Simulation summary

crystal	method	net moment [μB/atom]
perovskite NdScO3	PBEsol	0.60